Simulation summary

trigonal Br3Cl3TiZr [P31m]
functional: PBE+D3(BJ)
electronic density of states near the Fermi level (within about 0.4 eV): 0.391 states/eV per atom
spin polarisation in the vicinity of the Fermi level: 56.54 %
largest atomic spin magnetic moment: 0.455 μB